Sn3Ge4Se2Te5 (Cm), neutral Ge monovacancy (VGe) (site 1 of 4), 42-atom simulation cell, with respect to the elemental phases
functional: DFT-r2SCAN
defect formation energy: 0.07 eV

TiSnSSe3, neutral Sn antisite on the Se site (SnSe) (site 4 of 6) in a sheet, 36-atom simulation cell, with respect to the elemental phases
functional: SevenNet-l3i5 (machine-learned potential)
defect formation energy: 0.67 eV

Ni3Sn-type Ni3In, Ag atom occupying an In lattice site (AgIn), 1 out of 6
functional: OFR2
remark: doubtful: it includes the strain energy of another functional's geometry
ΔE_sub: 1.47 eV

CdHg2S3 (Cc)
functional: DFT-r2SCAN
directionally averaged hole effective mass (harmonic mean): 0.121 m_e